Calculated properties

Calculations on a C atom (in C14H17Ru; bonded to 3 C and Ru; C-C 1.43 to 1.50 Å, C-Ru 2.17 Å) of the adsorbed product of the step Ru(EtCp)2 → C14H17Ru* + H* (Ru(EtCp)2 dissociates at a C-H bond of an ethyl's CH3) on bare Ru(0001) (coverage 0.99 per nm²) with r²SCAN ΔSCF on r²SCAN+rVV10 geometries (remark: not checked against measurements; the product may have lower forms) yield an initial-state part of the C 1s shift (relative to C bonded to 3 C and Ru in gaseous Ru(EtCp)2, after adding the adsorbate-free surface's work function) of 2.21 eV.